When 1L NbOFCl (NbOI2 prototype) with alternating Cl and F bridges and Cl-bridged metal dimers (relaxed from a polar start) is calculated with DFT-r2SCAN (remark: the same calculation in r2SCAN+rVV10 missed its lab check; another form is lower than the polar one), the polar displacement of the metal sublattice along the M–O chain axis is 0.118 Å.